DFT results

Ca8N4Se (F-43m, no. 216)
functional: r²SCAN
gap slope with pressure: 6.7 meV/GPa
calculated gap slope with log volume: -0.35 eV
calculated least direct gap slope with log volume: -0.35 eV
hydrostatic bulk modulus: 53.0 GPa

CrTbTeO6 (P-31c, no. 163)
functional: r2SCAN+U
remark: 4f levels left out; 4f moments left out
gap slope with pressure: 20.4 meV/GPa
calculated gap slope with log volume: -3.26 eV
log moment slope with log volume: 0.12
hydrostatic bulk modulus: 160 GPa

ZrMgN2 (R-3m, no. 166)
functional: r²SCAN
gap slope with pressure: -7.8 meV/GPa
calculated gap slope with log volume: 1.47 eV
calculated least direct gap slope with log volume: 0.97 eV
hydrostatic bulk modulus: 188 GPa

ZnGaAlSe4 (I-4)
functional: r²SCAN
gap slope with pressure: 72.4 meV/GPa
calculated gap slope with log volume: -3.23 eV
calculated least direct gap slope with log volume: -3.23 eV
hydrostatic bulk modulus: 44.6 GPa

CdZnSe2 (I-42d)
functional: r2SCAN+rVV10
gap slope with pressure: 49.0 meV/GPa
calculated gap slope with log volume: -2.97 eV
calculated least direct gap slope with log volume: -2.97 eV
hydrostatic bulk modulus: 60.7 GPa

K2CN2 (C2/m, no. 12)
functional: r²SCAN
gap slope with pressure: 158 meV/GPa
calculated gap slope with log volume: -5.36 eV
calculated least direct gap slope with log volume: -5.36 eV
hydrostatic bulk modulus: 33.9 GPa

ZnSrO2 (P3121, no. 152)
functional: r²SCAN
gap slope with pressure: 37.4 meV/GPa
calculated gap slope with log volume: -3.81 eV
calculated least direct gap slope with log volume: -3.78 eV
hydrostatic bulk modulus: 102 GPa

C3H5BrN2O (P21/c, no. 14)
functional: r2SCAN+rVV10
gap slope with pressure: -33.6 meV/GPa
calculated gap slope with log volume: 0.50 eV
calculated least direct gap slope with log volume: 0.04 eV
hydrostatic bulk modulus: 14.9 GPa